At the RPBE//rev-vdW-DF2 level, the formation of TiCpCl2* + AlClI2* from TiCpCl3* + AlI2* on the Al-terminated Al3Ti(110) slab (remark: the program warned about an electronic state; the path may rise further; only an estimate, as no saddle converged) shows an activation energy relative to the separately adsorbed reactants of 0.41 eV.

At the r2SCAN+rVV10//rev-vdW-DF2 level, the reaction Rh(Cp)* + O* → Rh* + cyclo[CH(O)CHCHCHCH]* on Rh(211) (remark: the same calculation in rev-vdW-DF2 missed its lab check; the saddle is only one stage's, and another may be higher; a much lower path may exist; DFT didn't follow the whole path; the slab's lower magnetic state isn't used) shows an activation energy relative to the separately adsorbed reactants of 2.37 eV.

At the r2SCAN+rVV10//rev-vdW-DF2 level, the surface reaction CH2C(C)CH2* + O* ⟶ CH2C(C)CH* + OH* on the Mo(111) slab (remark: the same calculation in rev-vdW-DF2 missed its lab check) shows an activation energy relative to the separately adsorbed reactants of 0.94 eV.

At the optB88-vdW//rev-vdW-DF2 level, cyclo[CCH(O)CH2CH2CHCHCH2CH2](ads) + O(ads) → cyclo[CCH(O)CH2CH2CCHCH2CH2](ads) + OH(ads) on Ir(111) (remark: the same calculation in rev-vdW-DF2 missed its lab check) shows an activation energy relative to the separately adsorbed reactants of 1.38 eV.

According to RPBE//rev-vdW-DF2, the reaction TiCl* + H* → Ti* + HCl* on Si-terminated C54-TiSi2(111) has an activation energy relative to the separately adsorbed reactants of 2.25 eV.

At the rev-vdW-DF2 level, the surface reaction AlH(CH3)2(ads) + RuCl2(CO)3(ads) → AlH(CH3)2Cl(ads) + RuCl(CO)3(ads) on Al-terminated RuAl(100) (remark: this method missed its lab check; close to its periodic image, so may depend on the cell's size; only an estimate, as no saddle converged) shows an activation energy relative to the separately adsorbed reactants of 0.17 eV.

According to r2SCAN+rVV10//rev-vdW-DF2, the surface reaction CH3N(CH)CHCN(CH2)CH3* + O* ⟶ CH3N(C)CHCN(CH2)CH3* + OH* on the Co(0001) slab (remark: the same calculation in rev-vdW-DF2 missed its lab check; its magnetic state may differ from rev-vdW-DF2's; close to its periodic image, so may depend on the cell's size) has an activation energy relative to the separately adsorbed reactants of 1.26 eV.

According to RPBE//rev-vdW-DF2, the surface reaction CHCHCCHCHO* + O* ⟶ CCHCCHCHO* + OH* on the Ru(0001) slab has an activation energy relative to the separately adsorbed reactants of 1.48 eV.

According to r2SCAN+rVV10//rev-vdW-DF2, the surface reaction OCHNCHO* + O* ⟶ OCHNCO* + OH* on the Cu(111) slab (remark: the same calculation in rev-vdW-DF2 missed its lab check) has an activation energy relative to the separately adsorbed reactants of 1.62 eV.

At the r2SCAN+rVV10//rev-vdW-DF2 level, the surface step Al(C2H5)3F* + IrF5* → Al(C2H5)2F* + Ir(C2H5)F5* on the Al/Ir-terminated (110) face of IrAl (remark: the same calculation in rev-vdW-DF2 missed its lab check; a bond is so stretched that an adsorbate may be little more than its pieces; a lower path, on which other bonds change too, may exist; a lower minimum lies just before the saddle; only an estimate, as no saddle converged; further bonds break past the saddle) shows an activation energy relative to the separately adsorbed reactants of 2.23 eV.

According to r2SCAN+rVV10//rev-vdW-DF2, the reaction MoCl4* + H* → MoCl3* + HCl* on Si-terminated tetragonal MoSi2(112) (remark: the same calculation in rev-vdW-DF2 missed its lab check; the barrier may be too low, as DFT didn't follow the whole path) has an activation energy relative to the separately adsorbed reactants of 1.63 eV.

According to optB88-vdW//rev-vdW-DF2, the Ni(CH2CHCH2)2 + H → Ni(CH2CHCH2) + CH3CHCH2 reaction with all species adsorbed on Ni/Si-terminated NiSi(111) (remark: the same calculation in rev-vdW-DF2 missed its lab check; a much lower path may exist) has an activation energy relative to the separately adsorbed reactants of 1.55 eV.

At the rev-vdW-DF2 level, the reaction Ta(NH2)Cl* + H* → Ta(NH2)* + HCl* on N-terminated ε-TaN(10-11) (remark: this method missed its lab check; freeing the products takes more than this barrier; only an estimate, as no saddle converged; a reactant or product has no intact minimum) shows an activation energy relative to the separately adsorbed reactants of 3.05 eV.

At the rev-vdW-DF2 level, the SiI* + H* → HI* + Si* step on the Si-terminated (110) facet of Mo3Si (remark: this method missed its lab check; the path may rise further; only an estimate, as no saddle converged) shows an activation energy relative to the separately adsorbed reactants of 1.36 eV.

According to r2SCAN+rVV10//rev-vdW-DF2, the surface step RhCl(PF3)2* + AlCl2* → Rh(PF3)2* + AlCl3* on the Al/Rh-terminated (110) face of RhAl (remark: the same calculation in rev-vdW-DF2 missed its lab check; a lower minimum lies just before the saddle; the top lies below the separated reactants or products) has an activation energy relative to the separately adsorbed reactants of -0.13 eV.

At the optB88-vdW//rev-vdW-DF2 level, the reaction N(CH3)2* + HCOOH* → HN(CH3)2* + HCOO* on W(110) (remark: the same calculation in rev-vdW-DF2 missed its lab check) shows an activation energy relative to the separately adsorbed reactants of 0.51 eV.

At the rev-vdW-DF2 level, the surface reaction NH2(ads) + O(ads) → NH(ads) + OH(ads) on γ-TiAl(110), Al-terminated (remark: this method missed its lab check; the saddle has no imaginary mode on a rigid slab; a lower minimum lies just before the saddle) shows an activation energy relative to the separately adsorbed reactants of 1.02 eV.

At the optB88-vdW//rev-vdW-DF2 level, the reaction Al(C2H5)* + H* → Al* + C2H6* on Al/Ni-terminated NiAl(110) (remark: the same calculation in rev-vdW-DF2 missed its lab check) shows an activation energy relative to the separately adsorbed reactants of 1.73 eV.

At the r2SCAN+rVV10//rev-vdW-DF2 level, the reaction CH3CH(CH3)NCHCNC(CH3)CH3* + O* → CH3CH(CH3)NCHCNC(CH2)CH3* + OH* on Ni(111) (remark: the same calculation in rev-vdW-DF2 missed its lab check; its magnetic state may differ from rev-vdW-DF2's) shows an activation energy relative to the separately adsorbed reactants of 0.76 eV.

According to r2SCAN+rVV10//rev-vdW-DF2, the reaction H2O* + O* → 2 OH* on Si-terminated PtSi(011) (axes b < a < c) (remark: the same calculation in rev-vdW-DF2 missed its lab check; the surface itself rearranges) has an activation energy relative to the separately adsorbed reactants of 0.13 eV.

At the RPBE//rev-vdW-DF2 level, the surface reaction Al(CH3)3(ads) + TaCl5(ads) → Al(CH3)3Cl(ads) + TaCl4(ads) on Al-terminated Al3Ta(110) (remark: further bonds break past the saddle) shows an activation energy relative to the separately adsorbed reactants of 0.79 eV.

According to RPBE//rev-vdW-DF2, the reaction WOCl4* + H* → WOCl3* + HCl* on Si-terminated tetragonal WSi2(112) (remark: the saddle is only one stage's, and another may be higher; a lower path, on which other bonds change too, may exist; the barrier may be far too high, as the path may not begin at the reactant's lowest pose; DFT didn't follow the whole path) has an activation energy relative to the separately adsorbed reactants of 1.99 eV.

At the optB88-vdW//rev-vdW-DF2 level, the Co(CH3)Cl + H → CoCl + CH4 reaction with all species adsorbed on Al/Co-terminated CoAl(110) (remark: the same calculation in rev-vdW-DF2 missed its lab check; the saddle is only one stage's, and another may be higher; DFT didn't follow the whole path) shows an activation energy relative to the separately adsorbed reactants of 0.55 eV.

According to optB88-vdW//rev-vdW-DF2, adsorbed Si2H6 + adsorbed F → adsorbed SiH3SiH2 + adsorbed HF on Ru/Si-terminated CsCl-type RuSi(110) (remark: the same calculation in rev-vdW-DF2 missed its lab check; an adsorbate has partly split) has an activation energy relative to the separately adsorbed reactants of 1.50 eV.

At the optB88-vdW//rev-vdW-DF2 level, the HfNCl2 + H → HfNCl + HCl reaction with all species adsorbed on Hf/N-terminated HfN(100) (remark: the same calculation in rev-vdW-DF2 missed its lab check; the program warned about an electronic state; freeing the products takes more than this barrier; a much lower path may exist; only an estimate, as no saddle converged; a reactant or product has no intact minimum) shows an activation energy relative to the separately adsorbed reactants of 3.18 eV.

According to optB88-vdW//rev-vdW-DF2, the reaction Ti(NH2)(Cp)* + H* → Ti(NH2)* + CpH* on N/Ti-terminated TiN(100) (remark: the same calculation in rev-vdW-DF2 missed its lab check; a lower minimum lies just before the saddle; only an estimate, as no saddle converged) has an activation energy relative to the separately adsorbed reactants of 2.33 eV.